Calculated properties

PBEsol predicts that CdZn2Mg3O6 [Pm] has a formation energy per atom of -2.0 eV atom⁻¹.